Computed values

At the optPBE-vdW level, GdLaO2 (C2/m, no. 12) shows a volume of 16 Å³ per atom.
At the optPBE-vdW level, CdHgZn3S3Te2 (Cm) shows a volume of 26 Å³ per atom.